Calculated properties

Within GGA-PBEsol, the point defect Zr_Nb in tetragonal NbCo2Ni [P4/mmm, tetragonal] (25% Zr substitution) is found to have an electronic DOS in a window of about ±0.4 eV centered on the Fermi energy of 0.793 states/eV per atom, a total magnetization of the cell of 3.871 μB and a largest atomic spin magnetic moment of 0.535 μB.
Within r2SCAN+SOC, Ag2In5 [C2/m] is found to have an electronic DOS in a window of about ±0.4 eV centered on the Fermi energy of 0.401 states/eV per atom.